r2SCAN ΔSCF on r2SCAN+rVV10 geometries run on uncovered (0001) face of ruthenium, surface Ru atom (bonded to H and 9 Ru; level with the adsorbate-free surface's top heavy atom; one of 2 alike) beside the adsorbed product of the step C5H5* → C5H4* + H* (earlier: Cp is adsorbed alone), coverage = 0.99/nm2 (remark: its lab check passed, but had no case like this; the product may have lower forms) finished: core-level Ru 3d5/2 binding energy (from the Fermi level, calibrated to one measured line) = 279.70 eV, core-level Ru 3d5/2 binding-energy shift (relative to the substrate's own line) = -0.30 eV, initial-state part of the Ru 3d5/2 shift (relative to the substrate's own line) = -0.22 eV, final-state (screening) part of the Ru 3d5/2 shift (relative to the substrate's own line) = -0.08 eV